Relaxed structures from a DFT study of Cl on O's site in amorphous In-Ga-Zn oxide (In:Ga:Zn = 1:1:4)

They can include metastable forms and reference structures, such as a clean host or a free molecule. Learned potentials proposed many of the starting structures, and made any amorphous part.

A periodic cell (ClGa12In12O83Zn48, charge +1), relaxed in r2SCAN:
156
Lattice="12.5209 0 0 0 12.5209 0 0 0 12.5209" pbc="T T T"
Zn 11.083 11.169 0.015
O 5.942 4.411 0.051
Zn 7.733 10.62 0.146
Zn 11.136 2.069 0.24
Ga 7.58 7.69 0.188
Zn 11.99 8.06 0.156
O 8.804 9.041 0.165
O 3.033 3.629 0.472
O 5.947 8.483 0.53
O 5.243 1.054 0.635
In 9.876 5.298 0.569
Ga 3.652 1.909 0.809
O 8.418 3.82 0.889
O 0.36 2.629 1.13
In 2.001 9.505 1.125
O 0.846 5.274 1.175
In 1.036 0.555 1.339
O 8.196 6.538 1.528
Zn 1.901 6.717 1.596
O 12.415 9.01 1.741
In 9.198 0.085 1.909
O 7.422 11.306 1.923
O 10.388 1.824 2.028
In 6.702 4.774 1.967
O 10.888 11.443 2.001
Zn 6.25 0.355 2.067
O 1.934 11.308 2.098
Ga 12.416 4.119 2.208
O 3.03 8.077 2.319
O 2.874 1.422 2.441
In 5.077 8.112 2.355
O 10.717 4.807 2.462
Zn 8.911 2.962 2.679
O 5.325 6.137 2.833
Ga 11.265 9.892 2.82
O 7.787 1.286 2.923
Zn 8.403 7.558 3.145
O 5.148 3.488 3.166
Zn 3.252 12.056 3.23
O 0.438 0.709 3.53
O 9.629 9.27 3.519
Zn 7.846 10.256 3.459
O 6.76 8.589 3.578
O 5.023 0.167 3.682
O 8.024 4.45 3.662
Zn 11.357 1.744 3.805
O 0.35 3.379 3.849
Cl 0.336 6.702 3.827
Zn 1.859 2.182 3.866
Zn 4.232 5.074 3.912
Ga 4.989 1.973 4.134
Zn 9.837 5.31 4.146
O 12.285 10.188 4.357
Ga 0.607 11.785 4.673
Zn 8.213 0.921 4.848
O 9.811 2.119 4.817
O 9.069 7.002 4.862
O 4.707 9.822 4.987
O 7.591 11.388 4.991
O 2.664 5.052 5.136
O 2.438 11.745 5.116
Zn 6.912 4 5.185
Zn 0.285 8.544 5.17
Zn 5.648 11.499 5.182
O 6.426 2.092 5.323
O 3.41 2.247 5.257
Zn 6.028 8.573 5.405
Zn 10.008 8.752 5.352
In 0.461 4.604 5.517
O 10.897 4.886 5.786
O 5.189 4.812 5.979
Zn 3.097 9.962 6.006
O 12.2 12.416 6.119
Zn 9.808 3.313 6.322
Ga 3.543 3.845 6.288
O 1.817 8.537 6.27
Zn 3.193 0.567 6.434
Zn 2.469 6.706 6.354
O 11.381 8.046 6.439
Zn 8.262 6.335 6.466
O 8.1 4.426 6.647
O 5.083 0.086 6.788
O 6.664 7.519 6.847
O 8.153 0.634 6.893
O 0.72 3.095 6.936
Zn 8.149 11.165 6.888
Ga 6.438 1.335 7.04
O 9.929 10.316 7.026
O 0.865 5.896 7.208
Ga 5.42 6.142 7.319
Zn 0.314 1.317 7.381
Ga 11.477 11.32 7.438
In 11.188 6.199 7.482
O 3.933 7.142 7.464
O 3.464 10.401 7.905
O 2.167 0.749 8.046
Zn 0.698 8.331 7.982
O 6.691 10.53 8.045
O 3.247 3.87 8.06
O 9.217 6.762 8.103
Zn 9.608 0.878 8.243
O 9.701 2.768 8.177
O 0.248 10.272 8.174
O 6.272 2.528 8.346
Zn 10.087 8.704 8.294
Zn 7.852 3.612 8.436
Zn 1.894 11.354 8.509
Zn 4.994 11.472 8.488
O 11.536 0.343 8.57
Zn 6.843 8.629 8.595
In 1.167 4.243 8.703
Zn 3.643 8.622 8.75
O 6.068 5.472 8.9
Zn 4.99 3.79 9.022
O 11.586 4.844 9.039
O 11.651 7.723 9.103
O 8.924 12.162 9.519
O 1.895 8.439 9.609
O 8.616 9.029 9.559
Zn 8.303 6.126 9.653
O 5.297 8.515 9.814
Zn 7.694 10.775 9.79
In 2.864 1.574 9.98
In 10.424 3.497 10.048
O 4.327 12.516 10.057
O 0.991 2.566 10.201
O 8.465 4.265 10.226
Zn 0.508 9.783 10.248
Zn 12.364 0.549 10.427
Zn 11.921 6.273 10.439
O 1.317 11.625 10.356
O 1.207 5.413 10.546
Zn 5.57 6.673 10.528
O 4.24 3.045 10.597
O 10.464 1.637 10.932
Zn 2.298 7.041 10.915
Ga 8.905 0.653 11.025
Zn 9.818 8.664 11.076
O 7.368 1.575 11.237
O 7.391 6.792 11.151
Zn 5.783 0.465 11.336
O 3.942 6.099 11.292
O 6.461 11.034 11.278
O 11.509 9.653 11.433
Zn 2.971 11.669 11.447
Zn 5.154 9.535 11.541
Zn 7.398 3.417 11.749
Ga 4.266 4.404 11.886
O 10.667 6.878 11.858
In 1.046 3.881 12.028
O 11.244 4.059 11.966
O 2.536 0.933 12.176
O 3.485 10.09 12.278
O 12.16 0.253 12.371
O 9.226 12.002 12.405
O 1.418 7.818 12.476

A periodic cell (ClGa12In12O83Zn48, charge +1), relaxed in HSE06:
156
Lattice="12.5209 0 0 0 12.5209 0 0 0 12.5209" pbc="T T T"
Zn 11.082 11.179 0.025
O 5.939 4.387 0.062
O 8.793 9.032 0.145
Zn 11.141 2.08 0.239
Ga 7.581 7.678 0.163
Zn 11.992 8.081 0.168
Zn 7.737 10.617 0.156
O 3.038 3.612 0.451
O 5.955 8.473 0.518
O 5.233 1.037 0.646
In 9.894 5.299 0.574
Ga 3.65 1.901 0.812
O 8.429 3.84 0.876
O 0.361 2.634 1.131
In 2.017 9.508 1.134
O 0.881 5.258 1.189
In 1.04 0.563 1.336
O 8.193 6.537 1.507
Zn 1.885 6.739 1.616
O 12.425 9.021 1.757
In 9.196 0.085 1.9
O 7.433 11.305 1.928
O 10.378 1.821 2.019
In 6.707 4.778 1.954
O 10.863 11.435 2.01
Zn 6.247 0.344 2.08
O 1.942 11.32 2.067
Ga 12.428 4.125 2.211
O 3.049 8.093 2.321
In 5.084 8.085 2.319
O 2.861 1.426 2.438
O 10.736 4.822 2.453
Zn 8.889 2.947 2.65
O 5.328 6.127 2.812
Ga 11.268 9.897 2.828
O 7.797 1.268 2.919
Zn 8.374 7.556 3.127
O 5.152 3.479 3.176
Zn 3.232 12.064 3.241
O 0.435 0.705 3.532
O 9.628 9.258 3.508
Zn 7.842 10.252 3.465
O 8.018 4.435 3.638
O 6.736 8.59 3.56
O 5.011 0.175 3.684
Zn 11.351 1.75 3.785
Cl 0.348 6.704 3.84
Zn 1.85 2.181 3.864
O 0.35 3.388 3.854
Zn 4.242 5.064 3.906
Ga 4.982 1.973 4.147
Zn 9.836 5.287 4.139
O 12.284 10.197 4.359
Ga 0.598 11.794 4.687
O 9.822 2.108 4.829
O 9.042 6.97 4.832
Zn 8.222 0.922 4.851
O 4.708 9.836 5.018
O 7.589 11.381 4.997
O 2.657 5.053 5.126
O 2.427 11.753 5.12
Zn 6.91 3.989 5.17
Zn 0.278 8.556 5.186
Zn 5.646 11.51 5.187
O 6.424 2.084 5.322
O 3.406 2.252 5.264
Zn 10.006 8.678 5.306
Zn 6.016 8.569 5.39
In 0.455 4.594 5.529
O 10.903 4.891 5.79
O 5.181 4.82 5.963
Zn 3.093 9.963 6.019
O 12.216 12.413 6.143
Zn 9.814 3.314 6.324
Ga 3.536 3.859 6.276
Zn 2.452 6.706 6.35
O 1.804 8.542 6.285
Zn 3.195 0.571 6.444
O 11.358 8.039 6.433
Zn 8.259 6.329 6.466
O 8.097 4.42 6.628
O 5.085 0.096 6.796
O 6.66 7.516 6.834
O 8.152 0.639 6.896
Zn 8.16 11.173 6.891
Ga 6.442 1.335 7.038
O 0.708 3.101 6.952
O 9.94 10.341 7.062
O 0.856 5.886 7.206
Ga 5.41 6.149 7.303
Zn 0.325 1.317 7.402
O 3.934 7.157 7.43
In 11.196 6.196 7.489
Ga 11.484 11.325 7.459
O 3.458 10.409 7.915
O 3.236 3.905 8.04
Zn 0.701 8.336 8.003
O 2.179 0.759 8.064
O 9.226 6.75 8.09
O 6.699 10.541 8.054
O 9.706 2.771 8.181
O 0.25 10.275 8.194
Zn 9.61 0.883 8.253
O 6.272 2.534 8.331
Zn 10.089 8.703 8.274
Zn 7.857 3.607 8.42
Zn 1.893 11.365 8.525
Zn 4.991 11.473 8.489
O 11.541 0.345 8.585
Zn 6.833 8.641 8.585
In 1.167 4.243 8.709
Zn 3.634 8.619 8.741
O 6.047 5.476 8.879
Zn 4.978 3.787 8.995
O 11.587 4.836 9.041
O 11.647 7.71 9.096
O 8.915 12.182 9.531
Zn 8.309 6.126 9.647
O 1.898 8.429 9.623
O 8.623 9.016 9.552
O 5.289 8.517 9.804
Zn 7.715 10.768 9.789
In 2.872 1.573 10.003
In 10.42 3.501 10.048
O 4.326 0 10.069
O 1.015 2.574 10.21
O 8.47 4.266 10.21
Zn 0.516 9.787 10.258
Zn 12.376 0.553 10.438
Zn 11.916 6.261 10.44
O 1.32 11.623 10.371
Zn 5.558 6.673 10.501
O 4.232 3.057 10.577
O 1.205 5.404 10.55
O 10.454 1.654 10.938
Zn 2.295 7.031 10.937
Ga 8.904 0.662 11.035
O 7.38 6.787 11.133
Zn 9.828 8.667 11.073
Zn 5.792 0.457 11.349
O 7.37 1.577 11.255
O 3.947 6.091 11.302
O 6.475 11.027 11.277
O 11.514 9.658 11.443
Zn 5.158 9.538 11.538
Zn 2.977 11.667 11.454
Zn 7.407 3.425 11.742
Ga 4.272 4.396 11.88
O 10.679 6.875 11.875
In 1.052 3.885 12.034
O 11.248 4.068 11.959
O 2.536 0.93 12.181
O 3.484 10.085 12.281
O 12.162 0.26 12.382
O 9.226 12.009 12.408
O 1.42 7.827 12.496

A periodic cell (Ga12In12O84Zn48), relaxed in r2SCAN:
156
Lattice="12.5209 0 0 0 12.5209 0 0 0 12.5209" pbc="T T T"
O 5.971 4.418 0.077
Ga 7.544 7.634 0.217
Zn 11.969 8.047 0.159
O 8.755 8.995 0.187
Zn 7.76 10.614 0.152
Zn 11.179 2.084 0.258
O 3.055 3.635 0.499
O 5.889 8.379 0.536
In 9.897 5.282 0.601
O 5.268 1.045 0.662
Ga 3.671 1.905 0.827
O 8.454 3.777 0.907
O 0.401 2.679 1.143
In 2.112 9.439 1.059
In 1.059 0.547 1.342
O 0.825 5.446 1.283
O 8.198 6.494 1.548
O 12.459 8.566 1.943
O 7.47 11.272 1.939
O 10.97 11.256 1.945
O 10.45 1.746 2.048
In 6.73 4.725 2.001
In 9.299 12.505 1.963
Zn 6.305 0.333 2.077
O 1.917 11.24 2.053
Ga 12.463 4.17 2.242
O 2.864 1.383 2.442
In 4.994 8.025 2.36
O 2.934 8.053 2.376
O 10.733 4.794 2.496
Zn 1.26 6.916 2.478
Zn 8.963 2.904 2.687
Ga 11.324 9.726 2.826
O 7.866 1.218 2.931
O 5.359 6.085 2.888
O 5.16 3.413 3.15
Zn 8.377 7.521 3.171
Zn 3.243 12.002 3.204
O 0.449 0.642 3.527
O 9.634 9.229 3.529
Zn 7.828 10.196 3.473
O 6.722 8.546 3.563
O 5.03 0.119 3.664
O 8.053 4.387 3.679
Zn 11.415 1.755 3.841
Zn 1.861 2.131 3.906
O 0.363 3.347 3.857
Zn 4.245 4.993 3.911
Ga 5 1.918 4.152
Zn 9.865 5.295 4.173
O 0.544 6.52 4.214
O 12.334 10.047 4.361
Ga 0.599 11.687 4.66
O 9.849 2.091 4.843
Zn 8.254 0.889 4.864
O 9.082 6.978 4.87
Zn 0.305 8.236 5.019
O 4.716 9.8 5.007
O 7.605 11.35 4.997
O 2.733 4.992 5.146
O 2.44 11.713 5.09
Zn 6.948 3.95 5.21
Zn 5.657 11.469 5.183
O 6.459 2.038 5.317
O 3.428 2.182 5.273
In 0.497 4.743 5.421
Zn 6.01 8.522 5.407
Zn 10.061 8.735 5.357
O 10.915 4.876 5.807
O 5.226 4.713 6.011
Zn 3.073 9.932 5.982
O 12.216 12.39 6.095
O 1.798 8.53 6.209
Zn 9.867 3.297 6.343
Ga 3.537 3.781 6.317
Zn 2.47 6.712 6.295
O 11.414 8.014 6.441
Zn 3.187 0.493 6.457
Zn 8.314 6.306 6.489
O 8.133 4.397 6.664
O 5.101 0.068 6.787
O 6.711 7.486 6.838
O 8.184 0.603 6.908
O 0.765 3.125 6.861
Zn 8.178 11.133 6.885
Ga 6.465 1.302 7.046
O 9.961 10.306 7.043
Zn 0.352 1.341 7.33
O 0.917 5.89 7.252
Ga 5.459 6.094 7.284
O 4.008 7.153 7.318
Ga 11.52 11.311 7.443
In 11.236 6.186 7.497
Zn 0.701 8.363 7.926
O 3.479 10.409 7.881
O 6.713 10.523 8.05
O 2.164 0.707 8.072
O 3.272 3.787 8.098
O 9.253 6.736 8.129
O 9.734 2.746 8.195
O 0.262 10.266 8.188
Zn 9.646 0.856 8.261
Zn 10.138 8.7 8.319
O 6.308 2.496 8.354
Zn 7.887 3.584 8.448
Zn 5.003 11.458 8.489
O 11.592 0.358 8.563
Zn 3.706 8.59 8.649
Zn 6.881 8.609 8.571
Zn 1.889 11.294 8.569
In 1.178 4.232 8.688
O 6.07 5.454 8.893
Zn 5.029 3.763 9.04
O 11.61 4.828 9.057
O 11.679 7.718 9.114
O 1.983 8.348 9.463
O 8.628 9.016 9.551
O 8.965 12.158 9.554
Zn 8.346 6.113 9.678
O 5.328 8.5 9.782
Zn 7.725 10.77 9.781
In 2.895 1.606 9.981
O 4.349 0.004 10.057
In 10.456 3.484 10.069
O 1.037 2.603 10.217
O 8.487 4.245 10.24
Zn 12.413 0.485 10.419
Zn 11.928 6.284 10.442
O 1.339 11.511 10.431
Zn 5.581 6.659 10.5
Zn 0.674 9.585 10.459
O 4.3 3.041 10.638
O 1.209 5.443 10.583
Zn 2.322 7.054 10.907
O 10.474 1.637 10.962
Ga 8.918 0.657 11.057
Zn 9.781 8.648 11.099
O 7.374 1.569 11.248
O 7.395 6.773 11.152
O 3.953 6.093 11.275
O 6.501 11.024 11.276
Zn 5.792 0.455 11.354
O 11.444 9.637 11.449
Zn 5.218 9.498 11.52
Zn 3.017 11.668 11.462
Zn 7.415 3.409 11.765
Ga 4.288 4.417 11.917
O 10.646 6.854 11.861
O 11.268 4.062 11.99
In 1.073 3.98 12.095
O 1.288 8.287 12.055
O 2.565 0.932 12.18
O 3.644 10.153 12.347
O 12.185 0.271 12.37
O 9.247 12.002 12.434
Zn 11.102 11.187 12.47
